{"compound": "CoCu2GeAs3", "space_group": "P21/c", "method": "r2SCAN+rVV10", "magnetic moment [μB per atom]": 0.0}
{"compound": "Ca6Pt5RhF24", "space_group": "P-1", "method": "DFT-HSE06", "magnetic moment [μB per atom]": 0.0}
{"compound": "Cu2TiO5", "space_group": "Cmcm", "method": "DFT-r2SCAN", "magnetic moment [μB per atom]": 0.0}
{"compound": "LiRhSn", "space_group": "P63/mmc", "method": "DFT-r2SCAN", "magnetic moment [μB per atom]": 0.0}
{"compound": "CuF3", "space_group": "R-3", "method": "r2SCAN+rVV10", "remark": "the magnetic order is undecided", "magnetic moment [μB per atom]": 0.5}
{"compound": "Nd2TiVO6", "space_group": "C2/m", "method": "DFT-r2SCAN", "remark": "4f moments left out", "magnetic moment [μB per atom]": 0.0}
{"compound": "delafossite AgCrO2", "space_group": "R-3m", "method": "r2SCAN+U", "magnetic moment [μB per atom]": 0.0}
{"compound": "Sr4Co3RuO12", "space_group": "I41/a", "method": "r2SCAN+U", "remark": "the magnetic order is undecided", "magnetic moment [μB per atom]": 0.7}
{"compound": "Au2SbSe3", "space_group": "P-3m1", "method": "r2SCAN+rVV10", "magnetic moment [μB per atom]": 0.0}
{"compound": "CuMn2AlTe4", "space_group": "I-42m", "method": "DFT-r2SCAN", "magnetic moment [μB per atom]": 0.0}
{"compound": "RhAu3Sb2", "space_group": "P21/m", "method": "r2SCAN+rVV10", "magnetic moment [μB per atom]": 0.0}
{"compound": "NiCoMnMo4B7N7SeS7Br3Cl3", "space_group": "P3", "method": "r2SCAN+rVV10", "remark": "the magnetic order is undecided", "magnetic moment [μB per atom]": 0.0}
{"compound": "SrMoO3", "space_group": "P63/mmc", "method": "DFT-r2SCAN", "magnetic moment [μB per atom]": 0.0}
{"compound": "PtAlCrSe4", "space_group": "P21/m", "method": "r2SCAN+rVV10", "remark": "the magnetic order is undecided", "magnetic moment [μB per atom]": 0.4}
{"compound": "Ta2Ni8Cu2Zn5Al3", "space_group": "P4mm", "method": "DFT-r2SCAN", "magnetic moment [μB per atom]": 0.0}
{"compound": "β-CoSn3", "method": "DFT-r2SCAN", "magnetic moment [μB per atom]": 0.0}
{"compound": "AlVO(BO3)", "space_group": "Pnma", "method": "r2SCAN+U", "magnetic moment [μB per atom]": 0.0}
{"compound": "CoGa2VTe6", "space_group": "P3m1", "method": "HSE06+D3", "remark": "the magnetic order is undecided", "magnetic moment [μB per atom]": 0.2}
{"compound": "Fe2Rh3Si", "space_group": "P-3m1", "method": "DFT-r2SCAN", "magnetic moment [μB per atom]": 0.0}
{"compound": "V3O4", "space_group": "I4132", "method": "DFT-r2SCAN", "magnetic moment [μB per atom]": 0.0}
{"compound": "InMoO", "space_group": "P-421m", "method": "DFT-r2SCAN", "magnetic moment [μB per atom]": 0.0}
{"compound": "AlCrO4F", "space_group": "Pnma", "method": "r2SCAN+rVV10", "magnetic moment [μB per atom]": 0.0}
{"compound": "Mg2Pd2H", "space_group": "Cmce", "method": "DFT-PBEsol", "magnetic moment [μB per atom]": 0.0}
{"compound": "LaGa3O6", "space_group": "Cmc21", "method": "r2SCAN+rVV10", "magnetic moment [μB per atom]": 0.0}